Computed values

Formula  Case  Functional  Remark  Initial-state Ga 1s binding-energy shift (relative to its element's mean in the defect-free film) [eV]  Initial-state Ga 1s binding-energy shift (relative to the same atom without the defect) [eV]
amorphous Ga-Zn oxide (Ga:Zn = 5:1)  Ga atom (bonded to 4 O; 3.39 Å from the defect) at an O vacancy holding two H (charge 0; as two H on metals; the missing O was bonded to 3 Ga; nearest metals Ga at 1.7 Å, Ga at 1.9 Å, Ga at 2.3 Å, Ga at 3.3 Å and Ga at 3.4 Å)  r²SCAN  not checked against measurements; a learned potential made the glass; with the core hole its sign may differ  0.29  -0.06
amorphous In-Ga oxide (In:Ga = 1:2)  Ga atom (with a share of the trapped electrons; neighbours O at 1.84, 1.92 and 1.99 Å; nearest metal In at 2.58 Å; 4.33 Å from the defect) at interstitial H (charge -1; as a hydroxyl; nearest metals Ga at 2.4 Å, In at 2.7 Å, Ga at 2.8 Å, Ga at 3.1 Å and Ga at 3.2 Å)  r²SCAN  not checked against measurements; a learned potential made the glass; metals trap two of the electrons, and in HSE06 such forms are almost never as stable as charge +1; includes a lasting rearrangement of the glass; without the cell's charged background, about 0.2 eV higher per unit of positive charge; with the core hole its sign may differ  -0.28  -0.57
amorphous Ga-Zn oxide (Ga:Zn = 1:1)  Ga atom (neighbours O at 1.82, 1.83 and 1.93 Å; H at 1.63 Å; nearest metal Ga at 3.05 Å; 1.63 Å from the defect) at an O vacancy holding one H (charge +1; as H on metal; the missing O was bonded to 1 Ga and 2 Zn; nearest metals Ga at 1.7 Å, Zn at 2.0 Å, Zn at 2.2 Å, Zn at 2.9 Å and Zn at 3.8 Å)  r²SCAN  not checked against measurements; a learned potential made the glass; without the cell's charged background, about 0.2 eV higher per unit of positive charge; with the core hole its sign may differ  0.65  0.90
a-InGaZnO (In:Ga:Zn = 1:4:1)  Ga atom (bonded to 4 O; 3.80 Å from the defect) at an O vacancy (charge 0; the missing O was bonded to 3 Ga; nearest metals Ga at 1.5 Å, Ga at 1.7 Å, Ga at 2.5 Å, Ga at 3.3 Å and Ga at 3.5 Å)  r²SCAN  not checked against measurements; a learned potential made the glass; with the core hole its sign may differ  -0.26  -0.12
indium gallium oxide (amorphous, 1 In per 5 Ga)  Ga atom (bonded to 4 O; to 5 O without the defect; 2.42 Å from the defect) at an O vacancy (charge +2; the missing O was bonded to 4 Ga; nearest metals Ga at 2.1 Å, Ga at 2.3 Å, Ga at 2.4 Å, Ga at 2.7 Å and Ga at 3.1 Å)  r²SCAN  not checked against measurements; a learned potential made the glass; includes a lasting rearrangement of the glass; without the cell's charged background, about 0.2 eV higher per unit of positive charge; with the core hole its sign may differ  -0.02  0.04
amorphous Ga-Zn oxide (Ga:Zn = 2:1)  Ga atom (bonded to 4 O; 2.90 Å from the defect) at interstitial H (charge -1; as H on metal; nearest metals Ga at 1.6 Å, Zn at 2.1 Å, Zn at 2.8 Å, Ga at 2.9 Å and Zn at 3.5 Å)  r²SCAN  not checked against measurements; a learned potential made the glass; usually not the lowest form at this charge; includes a lasting rearrangement of the glass; without the cell's charged background, about 0.2 eV higher per unit of positive charge; with the core hole its sign may differ  0.18  -0.12